Q: What does r2SCAN+rVV10 shifted to the HSE06 gap give for ScH2Br3 (No. 194)?
A: The lowest photon energy with direct absorption coefficient α_dir ≥ 1 μm⁻¹ is 3.49 eV, the calculated excess of the optical onset over the energy gap is 0.48 eV, the lowest photon energy with direct absorption coefficient α_dir ≥ 10 μm⁻¹ is 3.84 eV, the α_direct at λ = 589 nm is 0.00 per μm and the limiting efficiency of a 0.5-micrometre-thick solar cell based on the direct absorption spectrum is 1.1 %.

Q: What does r2SCAN shifted to the HSE06 gap give for Mo2AgYO8 (No. 12)?
A: The lowest photon energy with direct absorption coefficient α_dir ≥ 1 μm⁻¹ is 3.97 eV, the calculated excess of the optical onset over the energy gap is 0.29 eV, the lowest photon energy with direct absorption coefficient α_dir ≥ 10 μm⁻¹ is 4.28 eV, the α_direct at λ = 589 nm is 0.00 per μm and the limiting efficiency of a 0.5-micrometre-thick solar cell based on the direct absorption spectrum is 0.1 %.

Task: estimate the r2SCAN+rVV10 shifted to the HSE06 gap result for ErHBr2 (R3m) (remark: 4f levels left out).
Answer: lowest photon energy with direct absorption coefficient α_dir ≥ 1 μm⁻¹ 4.84 eV, calculated excess of the optical onset over the energy gap 0.18 eV, lowest photon energy with direct absorption coefficient α_dir ≥ 10 μm⁻¹ 4.99 eV, α_direct at λ = 589 nm 0.00 per μm and limiting efficiency of a 0.5-micrometre-thick solar cell based on the direct absorption spectrum 0.0 %

Q: What does r2SCAN shifted to the HSE06 gap give for Sn2SrRa3O6 (No. 164)?
A: The lowest photon energy with direct absorption coefficient α_dir ≥ 1 μm⁻¹ is 2.97 eV, the calculated excess of the optical onset over the energy gap is 0.34 eV, the lowest photon energy with direct absorption coefficient α_dir ≥ 10 μm⁻¹ is 3.06 eV, the α_direct at λ = 589 nm is 0.00 per μm and the limiting efficiency of a 0.5-micrometre-thick solar cell based on the direct absorption spectrum is 4.3 %.

Task: estimate the r2SCAN+rVV10 shifted to the HSE06 gap result for LaK2P2S7 (No. 14).
Answer: lowest photon energy with direct absorption coefficient α_dir ≥ 1 μm⁻¹ 3.72 eV, calculated excess of the optical onset over the energy gap 0.34 eV, lowest photon energy with direct absorption coefficient α_dir ≥ 10 μm⁻¹ 4.25 eV, α_direct at λ = 589 nm 0.00 per μm and limiting efficiency of a 0.5-micrometre-thick solar cell based on the direct absorption spectrum 0.9 %

Task: estimate the r2SCAN shifted to the HSE06 gap result for CaTiB2O6 (No. 148).
Answer: lowest photon energy with direct absorption coefficient α_dir ≥ 1 μm⁻¹ 4.91 eV, calculated excess of the optical onset over the energy gap 0.01 eV, lowest photon energy with direct absorption coefficient α_dir ≥ 10 μm⁻¹ 5.04 eV, α_direct at λ = 589 nm 0.00 per μm and limiting efficiency of a 0.5-micrometre-thick solar cell based on the direct absorption spectrum 0.0 %

Task: estimate the r2SCAN shifted to the HSE06 gap result for Al4Y2Sr6O15 (No. 5).
Answer: lowest photon energy with direct absorption coefficient α_dir ≥ 1 μm⁻¹ 6.06 eV, calculated excess of the optical onset over the energy gap 0.34 eV, lowest photon energy with direct absorption coefficient α_dir ≥ 10 μm⁻¹ 6.88 eV, α_direct at λ = 589 nm 0.00 per μm and limiting efficiency of a 0.5-micrometre-thick solar cell based on the direct absorption spectrum 0.0 %

Task: estimate the r2SCAN+rVV10 shifted to the HSE06 gap result for Zn3Si4O12H2 (No. 2).
Answer: lowest photon energy with direct absorption coefficient α_dir ≥ 1 μm⁻¹ 6.70 eV, calculated excess of the optical onset over the energy gap 0.86 eV, lowest photon energy with direct absorption coefficient α_dir ≥ 10 μm⁻¹ 7.46 eV, α_direct at λ = 589 nm 0.00 per μm and limiting efficiency of a 0.5-micrometre-thick solar cell based on the direct absorption spectrum 0.0 %

Task: estimate the r2SCAN+U shifted to the HSE06 gap result for orthorhombic FeYO3 (No. 62).
Answer: lowest photon energy with direct absorption coefficient α_dir ≥ 1 μm⁻¹ 3.74 eV, calculated excess of the optical onset over the energy gap 0.08 eV, lowest photon energy with direct absorption coefficient α_dir ≥ 10 μm⁻¹ 3.95 eV, α_direct at λ = 589 nm 0.00 per μm and limiting efficiency of a 0.5-micrometre-thick solar cell based on the direct absorption spectrum 0.5 %

Task: estimate the r2SCAN shifted to the HSE06 gap result for YPmK2O4 (No. 10) (remark: 4f levels left out).
Answer: lowest photon energy with direct absorption coefficient α_dir ≥ 1 μm⁻¹ 5.45 eV, calculated excess of the optical onset over the energy gap 0.13 eV, lowest photon energy with direct absorption coefficient α_dir ≥ 10 μm⁻¹ 5.73 eV, α_direct at λ = 589 nm 0.00 per μm and limiting efficiency of a 0.5-micrometre-thick solar cell based on the direct absorption spectrum 0.0 %

Task: estimate the r2SCAN shifted to the HSE06 gap result for K2ThF6 (Immm).
Answer: lowest photon energy with direct absorption coefficient α_dir ≥ 1 μm⁻¹ 9.42 eV, calculated excess of the optical onset over the energy gap 0.40 eV, lowest photon energy with direct absorption coefficient α_dir ≥ 10 μm⁻¹ 9.65 eV, α_direct at λ = 589 nm 0.00 per μm and limiting efficiency of a 0.5-micrometre-thick solar cell based on the direct absorption spectrum 0.0 %

Task: estimate the r2SCAN shifted to the HSE06 gap result for SnIn2Rb2O6 (No. 12).
Answer: lowest photon energy with direct absorption coefficient α_dir ≥ 1 μm⁻¹ 4.32 eV, calculated excess of the optical onset over the energy gap 0.53 eV, lowest photon energy with direct absorption coefficient α_dir ≥ 10 μm⁻¹ 4.89 eV, α_direct at λ = 589 nm 0.00 per μm and limiting efficiency of a 0.5-micrometre-thick solar cell based on the direct absorption spectrum 0.0 %

Q: What does r2SCAN shifted to the HSE06 gap give for TcAgLiF6 (No. 163)?
A: The lowest photon energy with direct absorption coefficient α_dir ≥ 1 μm⁻¹ is 3.96 eV, the calculated excess of the optical onset over the energy gap is 0.02 eV, the lowest photon energy with direct absorption coefficient α_dir ≥ 10 μm⁻¹ is 4.05 eV, the α_direct at λ = 589 nm is 0.00 per μm and the limiting efficiency of a 0.5-micrometre-thick solar cell based on the direct absorption spectrum is 0.0 %.

Q: What does r2SCAN shifted to the HSE06 gap give for Al2Ge2O7 (No. 14)?
A: The lowest photon energy with direct absorption coefficient α_dir ≥ 1 μm⁻¹ is 5.73 eV, the calculated excess of the optical onset over the energy gap is 0.27 eV, the lowest photon energy with direct absorption coefficient α_dir ≥ 10 μm⁻¹ is 6.81 eV, the α_direct at λ = 589 nm is 0.00 per μm and the limiting efficiency of a 0.5-micrometre-thick solar cell based on the direct absorption spectrum is 0.0 %.

Task: estimate the r2SCAN shifted to the HSE06 gap result for BaGeAs2O8 (No. 12).
Answer: lowest photon energy with direct absorption coefficient α_dir ≥ 1 μm⁻¹ 5.36 eV, calculated excess of the optical onset over the energy gap 0.28 eV, lowest photon energy with direct absorption coefficient α_dir ≥ 10 μm⁻¹ 6.46 eV, α_direct at λ = 589 nm 0.00 per μm and limiting efficiency of a 0.5-micrometre-thick solar cell based on the direct absorption spectrum 0.0 %

Q: What does r2SCAN shifted to the HSE06 gap give for Ta12MoO33 (C2)?
A: The lowest photon energy with direct absorption coefficient α_dir ≥ 1 μm⁻¹ is 4.76 eV, the calculated excess of the optical onset over the energy gap is 1.03 eV, the lowest photon energy with direct absorption coefficient α_dir ≥ 10 μm⁻¹ is 5.14 eV, the α_direct at λ = 589 nm is 0.00 per μm and the limiting efficiency of a 0.5-micrometre-thick solar cell based on the direct absorption spectrum is 0.0 %.

Q: What does r2SCAN shifted to the HSE06 gap give for MnCs3O3 (No. 2)?
A: The lowest photon energy with direct absorption coefficient α_dir ≥ 1 μm⁻¹ is 3.26 eV, the calculated excess of the optical onset over the energy gap is 0.13 eV, the lowest photon energy with direct absorption coefficient α_dir ≥ 10 μm⁻¹ is 4.26 eV, the α_direct at λ = 589 nm is 0.00 per μm and the limiting efficiency of a 0.5-micrometre-thick solar cell based on the direct absorption spectrum is 2.3 %.

Task: estimate the r2SCAN shifted to the HSE06 gap result for KLiInF5 (C2/c).
Answer: lowest photon energy with direct absorption coefficient α_dir ≥ 1 μm⁻¹ 7.73 eV, calculated excess of the optical onset over the energy gap 0.29 eV, lowest photon energy with direct absorption coefficient α_dir ≥ 10 μm⁻¹ 8.15 eV, α_direct at λ = 589 nm 0.00 per μm and limiting efficiency of a 0.5-micrometre-thick solar cell based on the direct absorption spectrum 0.0 %

Q: What does r2SCAN+rVV10 shifted to the HSE06 gap give for SrCd2Br6·8H2O (No. 18)?
A: The lowest photon energy with direct absorption coefficient α_dir ≥ 1 μm⁻¹ is 4.57 eV, the calculated excess of the optical onset over the energy gap is 0.23 eV, the lowest photon energy with direct absorption coefficient α_dir ≥ 10 μm⁻¹ is 5.20 eV, the α_direct at λ = 589 nm is 0.00 per μm and the limiting efficiency of a 0.5-micrometre-thick solar cell based on the direct absorption spectrum is 0.0 %.

Task: estimate the r2SCAN+rVV10 shifted to the HSE06 gap result for Zn3K2Cl8 (No. 12).
Answer: lowest photon energy with direct absorption coefficient α_dir ≥ 1 μm⁻¹ 5.78 eV, calculated excess of the optical onset over the energy gap 0.09 eV, lowest photon energy with direct absorption coefficient α_dir ≥ 10 μm⁻¹ 6.49 eV, α_direct at λ = 589 nm 0.00 per μm and limiting efficiency of a 0.5-micrometre-thick solar cell based on the direct absorption spectrum 0.0 %

Task: estimate the r2SCAN shifted to the HSE06 gap result for PtLi4SiO6 (No. 5).
Answer: lowest photon energy with direct absorption coefficient α_dir ≥ 1 μm⁻¹ 4.57 eV, calculated excess of the optical onset over the energy gap 0.21 eV, lowest photon energy with direct absorption coefficient α_dir ≥ 10 μm⁻¹ 4.60 eV, α_direct at λ = 589 nm 0.00 per μm and limiting efficiency of a 0.5-micrometre-thick solar cell based on the direct absorption spectrum 0.0 %

Q: What does r2SCAN shifted to the HSE06 gap give for Cs2C2O4 (No. 14)?
A: The lowest photon energy with direct absorption coefficient α_dir ≥ 1 μm⁻¹ is 5.99 eV, the calculated excess of the optical onset over the energy gap is 0.07 eV, the lowest photon energy with direct absorption coefficient α_dir ≥ 10 μm⁻¹ is 7.06 eV, the α_direct at λ = 589 nm is 0.00 per μm and the limiting efficiency of a 0.5-micrometre-thick solar cell based on the direct absorption spectrum is 0.0 %.

Task: estimate the r2SCAN+U shifted to the HSE06 gap result for SnNiBi2O6 (No. 14).
Answer: lowest photon energy with direct absorption coefficient α_dir ≥ 1 μm⁻¹ 4.00 eV, calculated excess of the optical onset over the energy gap 0.20 eV, lowest photon energy with direct absorption coefficient α_dir ≥ 10 μm⁻¹ 4.17 eV, α_direct at λ = 589 nm 0.00 per μm and limiting efficiency of a 0.5-micrometre-thick solar cell based on the direct absorption spectrum 0.0 %

Task: estimate the r2SCAN shifted to the HSE06 gap result for Ga3O3(AsO4) (R3m).
Answer: lowest photon energy with direct absorption coefficient α_dir ≥ 1 μm⁻¹ 4.75 eV, calculated excess of the optical onset over the energy gap 0.11 eV, lowest photon energy with direct absorption coefficient α_dir ≥ 10 μm⁻¹ 5.96 eV, α_direct at λ = 589 nm 0.00 per μm and limiting efficiency of a 0.5-micrometre-thick solar cell based on the direct absorption spectrum 0.0 %